DFT results

1. La$_3$Y$_2$ (space group P$\bar{3}$m1, #164): DFT-r2SCAN enthalpy of formation 0.02 eV/atom